SrNi2P2 in I4/mmm, (103) surface, ending in Ni over P by DFT (r2SCAN) → vacuum work function 3.8 eV
(110)-oriented Fe2B7 surface in Pbam, outermost layer 4 B, subsurface 4 B by DFT (r2SCAN) → vacuum work function 5.5 eV
(010)-oriented Sm3Os surface in Pnma, outermost layer Sm, subsurface SmOs by DFT (r2SCAN) → vacuum work function 2.6 eV
(101)-oriented TbAu2Si2 surface in I4/mmm, outermost layer Au, subsurface Si by DFT (r2SCAN) → vacuum work function 4.8 eV
(011)-oriented MnFeAl12 surface in Amm2, outermost layer Al, subsurface 2 Al, 2 Al, Al and Mn by DFT (r2SCAN) → vacuum work function 4.1 eV
(010)-oriented Sr3OsO6 surface in P-1, outermost layer Sr, subsurface O by DFT (r2SCAN) → vacuum work function 1.5 eV
Ba6Ga2O in P21/c, (010) surface, ending in Ba over Ba and Ga by DFT (r2SCAN) → vacuum work function 2.1 eV
rock-salt ScS in Fm-3m, (111) surface, ending in Sc over S by DFT (r2SCAN) → vacuum work function 4.0 eV